Computed values

GaLiCl4 [I-4, No. 82] / r2SCAN+rVV10 / magnetic moment: 0.00 μB per atom
GaGeVO6 [C2] / r²SCAN / magnetic moment: 0.00 μB per atom